Computed values

RPBE gives an ordered substitutional alloy with Cd occupying 1/8 of the Al sites in AlN (space group P63mc) (B4 parent lattice, cell formula Al7CdN8, cell symmetry P3m1, total charge 0, shear plane (10-10), shear direction [-12-10], all other stresses zero) a true shear stress τ at γ = 21% of 14.1 GPa, a true shear stress τ at γ = 24.5% of 14.4 GPa, a true shear stress τ at γ = 26.2% of 14.0 GPa and a true shear stress τ at γ = 28% of 12.8 GPa.